DFT results

GGA-PBEsol predicts that tetragonal Zr2SiGeO8 (I-4m2) (under biaxial strain of +2% in the (110) plane, other dimensions fixed) has an energy relative to the unstrained cell of 13.65 meV/atom and a mean in-plane stress, positive in tension of 9.254 GPa. PET-OMat-S (machine-learned potential) gives rhombohedral AlBN2 (R3m) (-1.5% axial strain in the [0001] direction) an energy relative to the unstrained cell of 3.967 meV/atom and a uniaxial stress, positive in tension of -10.10 GPa. MACE-MPA-0 (machine-learned potential) predicts that monoclinic TiRhCu (C2/c) ((010) biaxial strain, ε = +4.5%) has an energy relative to the unstrained cell of 50.42 meV/atom and a mean in-plane stress, positive in tension of 11.76 GPa. r²SCAN gives orthorhombic Zn3Se2Te (Imm2) ((001) biaxial strain, ε = -1.5%) an energy relative to the unstrained cell of 2.729 meV/atom and a mean in-plane stress, positive in tension of -1.207 GPa. GGA-PBEsol gives HfO2 (Pca21) (+1.2% shear strain between [100] and [010]) an energy relative to the unstrained cell of 0.707 meV/atom and a shear stress of 1.614 GPa. r²SCAN gives rhombohedral RbInO2 (R-3m) (+3% uniaxial deformation along [0001], cell otherwise fixed) an energy relative to the unstrained cell of 7.006 meV/atom and a uniaxial stress, positive in tension of 4.999 GPa. GGA-PBEsol gives rhombohedral Ba2CuO2F (R-3m) (under biaxial strain of +2% in the (0001) plane, other dimensions fixed) an energy relative to the unstrained cell of 6.779 meV/atom and a mean in-plane stress, positive in tension of 2.468 GPa. MACE-MPA-0+D3(BJ) (machine-learned potential) predicts that monoclinic Al4SiGe3P4 (Cm) ((001) biaxial strain, ε = +2%) has an energy relative to the unstrained cell of 8.513 meV/atom and a mean in-plane stress, positive in tension of 3.200 GPa.